Computed values

Pd diffusion along the Σ11 (113)[1-10] symmetric tilt grain boundary in fcc Rh was studied in DFT (r2SCAN) (remark: this method missed its lab check), where its segregation energy from its most stable site in bulk Rh (negative if bound) equals -0.17 eV.